the gas-phase dissociative electron attachment e⁻ + GeH(NMe2) → Ge(NMe2) + H⁻ | ωB97M-V//ωB97X-D3(BJ) (remark: not checked against measurements) | 0 K thermochemical threshold energy 2.18 eV
the gas-phase dissociative electron attachment e⁻ + TiCpCl2 → TiCpCl⁻ + Cl | CCSD(T)//ωB97X-D3(BJ) (remark: not checked against measurements; a ground state's spin is unsure) | 0 K thermochemical threshold energy 4.01 eV
capture of a free electron by vapor-phase FeF(CO)₃ with dissociation to FeF(CO)₂⁻ + CO | ωB97M-V//ωB97X-D3(BJ) (remark: not checked against measurements; a ground state's spin is unsure; spin-contaminated) | 0 K thermochemical threshold energy -0.93 eV
gas-phase dissociative electron attachment e⁻ + SiCl2(NEt2) → SiCl2 + NEt2⁻ | B2GP-PLYP-D3(BJ)//ωB97X-D3(BJ) (remark: not checked against measurements) | 0 K thermochemical threshold energy 1.66 eV
gas-phase dissociative electron attachment e⁻ + OiPr → MeCHO + CH3⁻, parent molecule: isopropoxyl radical | PBE0-D3(BJ)//ωB97X-D3(BJ) (remark: not checked against measurements) | 0 K thermochemical threshold energy 0.48 eV
gas-phase dissociative ionization e⁻ + BMe(OiPr) → B(OiPr) + CH3⁺ + 2 e⁻ | ωB97M-V//ωB97X-D3(BJ) (remark: not checked against measurements) | 0 K thermochemical threshold energy 12.01 eV
gas-phase dissociative ionization e⁻ + MgMe2 → MgMe + CH3⁺ + 2 e⁻ | CCSD(T)//ωB97X-D3(BJ) (remark: not checked against measurements) | 0 K thermochemical threshold energy 12.56 eV
the gas-phase dissociative ionization e⁻ + Ru(NH2)2 → Ru(NH2)⁺ + NH2 + 2 e⁻ | B2GP-PLYP-D3(BJ)//ωB97X-D3(BJ) (remark: not checked against measurements; a ground state's spin is unsure) | 0 K thermochemical threshold energy 10.42 eV
PtCl₂ + O⁺ + 2e⁻ channel in the electron ionization of gas-phase PtOCl₂ | PBE0-D3(BJ)//ωB97X-D3(BJ) (remark: not checked against measurements; a ground state's spin is unsure) | 0 K thermochemical threshold energy 16.35 eV
formation of the SiF₂Br⁺/F⁻ ion pair in electron collisions with free SiF₃Br molecules | ωB97M-V//ωB97X-D3(BJ) (remark: not checked against measurements) | 0 K thermochemical threshold energy 11.79 eV
gas-phase DI channel e⁻ + TiBr₄ → 2e⁻ + TiBr₃⁺ + Br | r2SCAN-D4//ωB97X-D3(BJ) (remark: not checked against measurements) | 0 K thermochemical threshold energy 11.90 eV
the gas-phase dissociative ionization e⁻ + SnH(OH)3 → Sn(OH)3 + H⁺ + 2 e⁻ | B2GP-PLYP-D3(BJ)//ωB97X-D3(BJ) (remark: not checked against measurements) | 0 K thermochemical threshold energy 16.54 eV